First-principles data

compound  space group  system  functional  remark  total magnetic moment per cell [Bohr magnetons]  max. atomic spin moment m$_s$ [Bohr magnetons]
ScAl3O6  R3  neutral Al vacancy (site 2 of 3), 40-atom cell  DFT (PBE)  -  3  0.301
In4 S1 Se2 Te1  P3m1  P incorporated on the Se sublattice (site 2 of 2), 25% P doping  PBE+D3(BJ)  doubtful  0.141  0.031